First-principles data

Cr₂In (I4/mmm) by PET-OMat-S (machine-learned potential) (remark: without LO-TO splitting) => highest Γ-point phonon frequency 280 cm-1
Ga₃AlSb₄ (Amm2), +1.2% strain applied along the [001] axis by PET-OMAD-S (machine-learned potential) (remark: without LO-TO splitting) => highest Γ-point phonon frequency 316 cm-1